Calculated properties

OFR2 run on Sr2CuWO6 [#12] finished: net magnetization = 0.10 μB/atom
DFT-PBEsol run on BaFeSeO6 [#5], AFM ↑↑↓↓ finished: net magnetization = 0.00 μB/atom
TPSS run on TiPdHg2 [#123] (remark: not the ground state) finished: net magnetization = 0.42 μB/atom
DFT-PBEsol run on V2MnSn5Si [C2], +3.6% biaxial strain in the (001) plane (remark: doubtful) finished: net magnetization = 0.13 μB/atom
DFT-r2SCAN run on FrKMnF5 [Pmmm], +3.6% shear strain between [001] and [100] finished: net magnetization = 0.00 μB/atom
DFT-HSE06 run on Rb2MoOCl5 [I4mm], on the lattice of K2MoOCl5 finished: net magnetization = 0.11 μB/atom
DFT-PBEsol run on Ni12AlAgCu2 [#2], +1.5% biaxial strain parallel to (010) finished: net magnetization = 0.30 μB/atom
DFT-r2SCAN run on SmSnO [P4/nmm], on the lattice of LuSnO finished: net magnetization = 1.71 μB/atom